Calculated properties

Calculations on Hg3ZnSTe3 [R3m, No. 160] with r2SCAN (remark: without LO-TO splitting) yield a highest-frequency Γ mode without LO–TO splitting of 269 cm⁻¹.
Calculations on BaSrFe4P2As2 [Amm2, No. 38] with PET-OMat-S (machine-learned potential) yield an atomic volume of 18 Å^3/atom.
With rev-vdW-DF2, we obtain for HfSnS4 [P-3m1] (+1% biaxial strain in the (0001) plane) an atomic volume of 23 Å^3/atom.
Calculations on CdTl4Sb4Se [R3m, No. 160] with r2SCAN (remark: without LO-TO splitting) yield a highest-frequency Γ mode without LO–TO splitting of 159 cm⁻¹.
Calculations on InAlTe3 [Cc] with r2SCAN (remark: without LO-TO splitting) yield a highest-frequency Γ mode without LO–TO splitting of 345 cm⁻¹.
With PET-OMAD-S (machine-learned potential), we obtain for Ga2BP3 [P3m1, No. 156] a C44 of 52.53 GPa, an isotropic Poisson ratio (VRH) of 0.255, an empirically predicted hardness HV of 8.619 GPa, a polycrystalline longitudinal sound velocity of 6.638 km s⁻¹, an isotropic aggregate VS of 3.806 km s⁻¹ and a Debye temperature (elastic) of 488.8 K.
With PBEsol, we obtain for BeCu2GeTe4 [I-42m] an atomic volume of 25 Å^3/atom.
Calculations on KNaRbIrH6 [F-43m, No. 216] with HSE06 (remark: doubtful: the cell is unstable against strain in DFT) yield a C11 of 69.26 GPa, a C12 of 8.24 GPa and a C44 of -82.05 GPa.